Calculated properties

Compound, Case, Method, Remark, Result
CH3CH2OH(ads) → CH3CH2O(ads) + H(ads) on Rh(111) at a CH2CHCH2 precoverage of 3.0 nm⁻², simulation cell of 1.01 nm² in the surface plane, optB88-vdW//rev-vdW-DF2, the same calculation in rev-vdW-DF2 missed its lab check on clean surfaces' barriers, activation energy (Ea) relative to the adsorbed reactant state 0.73 eV; transition-state energy relative to the separately adsorbed products 0.85 eV
the reaction CH4* → CH3* + H* on Al/Sc-terminated Al3Sc(111) precovered with 8.6 CH3 per nm², 1.16 nm² cell, r2SCAN+rVV10//rev-vdW-DF2, the same calculation in rev-vdW-DF2 missed its lab check on clean surfaces' barriers, "activation energy (Ea) relative to the adsorbed reactant state 2.07 eV; transition-state energy relative to the separately adsorbed products 1.23 eV; transition-state energy referenced to the vapor-phase reactant 1.89 eV; transition-state energy relative to that on the clean surface, both referenced to the gas phase 0.64 eV"
surface reaction SiH3Cl* → SiH3* + Cl* on silicon-terminated tetragonal MoSi2(112) precovered with 2.4 (CH3)3CN/nm², simulation cell of 1.65 nm² in the surface plane, optB88-vdW//rev-vdW-DF2, "the same calculation in rev-vdW-DF2 missed its lab check on clean surfaces' barriers; the barrier may be too low, as DFT didn't follow the whole path", activation energy (Ea) relative to the adsorbed reactant state 1.35 eV; transition-state energy relative to the separately adsorbed products 2.17 eV; transition-state energy referenced to the vapor-phase reactant 0.90 eV
reaction Ir(hfac)(CO)2* → Ir(hfac)(CO)* + CO* on Ir(111) precovered with 4.3 C2H5 per nm², "1.61 nm² cell, hfac: hexafluoroacetylacetonate", rev-vdW-DF2, this method missed its lab check on clean surfaces' barriers, "activation energy (Ea) relative to the adsorbed reactant state 0.29 eV; transition-state energy relative to that on the clean surface, both referenced to the gas phase 1.05 eV"
*MoOF4 → *MoOF3 + *F on Mo(110) predosed with aluminum to 14.3 atoms nm⁻², simulation cell of 1.12 nm² in the surface plane, rev-vdW-DF2, this method missed its lab check on clean surfaces' barriers; an adsorbed state may be short-lived; it may split as it lands, activation energy (Ea) relative to the adsorbed reactant state 0.22 eV
reaction AlH3(N(CH3)3)* → AlH2(N(CH3)3)* + H* on Al-terminated γ-TiAl(110) precovered with 3.7 N(CH3)2 per nm², simulation cell of 1.37 nm² in the surface plane, rev-vdW-DF2, "this method missed its lab check on clean surfaces' barriers; the layer rearranges into a higher form than its reference, and a lower one may exist; an adsorbed state may be short-lived", activation energy (Ea) relative to the adsorbed reactant state 0.03 eV
the reaction Hf(NH3)CpCl* → Hf(HCl)(NH2)(Cp)* on Hf/N-terminated HfN(100), -, rev-vdW-DF2, "this method missed its lab check; only an estimate, as no saddle converged; a reactant or product has no intact minimum", activation energy (Ea) relative to the adsorbed reactant state 1.89 eV
reaction Al(N(CH3)2)3Cl* → Al(N(CH3)2)3* + Cl* on Al/Cu-terminated θ-CuAl2(101), -, optB88-vdW//rev-vdW-DF2, the same calculation in rev-vdW-DF2 missed its lab check; the surface itself rearranges, activation energy (Ea) relative to the adsorbed reactant state 0.81 eV
the reaction Al(C2H5)3* → Al(C2H5)2* + C2H5* on Al/Ni-terminated NiAl(110) precovered with 3.0 Me-amd per nm², "1.64 nm² cell, Me-amd: N,N'-dimethylacetamidinate", rev-vdW-DF2, "this method missed its lab check on clean surfaces' barriers; the barrier may be too high, as the path starts above the reactants' lowest state", activation energy (Ea) relative to the adsorbed reactant state 1.74 eV; transition-state energy referenced to the vapor-phase reactant 1.18 eV
Si2H6* → SiH3SiH2* + H* step on a CoSi(100) slab with Co/Si termination and 1.3 iPr-amd per nm² already adsorbed, "1.56 nm² cell, iPr-amd: N,N'-diisopropylacetamidinate", RPBE//rev-vdW-DF2, it may split as it lands, activation energy (Ea) relative to the adsorbed reactant state 0.41 eV
the reaction SiH3N(C(CH3)(NCH(CH3)2))(CH(CH3)2)* → SiH2N(C(CH3)(NCH(CH3)2))(CH(CH3)2)* + H* on Ni/Si-terminated NiSi(010) (axes b < a < c), -, optB88-vdW//rev-vdW-DF2, "the same calculation in rev-vdW-DF2 missed its lab check; a lower, chelated state may have been missed", activation energy (Ea) relative to the adsorbed reactant state 0.05 eV
"elementary step SiH3Cl* → SiH2Cl* + H* on the F-precovered (5.1 per nm²) Si-terminated PtSi(011) surface, axes b < a < c", simulation cell of 1.58 nm² in the surface plane, r2SCAN+rVV10//rev-vdW-DF2, the same calculation in rev-vdW-DF2 missed its lab check on clean surfaces' barriers; the top lies below the separated reactants or products, activation energy (Ea) relative to the adsorbed reactant state 0.44 eV